First-principles data

α-As, pressurized to 1 GPa by HSE06+D3(BJ) => density of states within about 0.2 eV of the Fermi level 0.037 states/eV per atom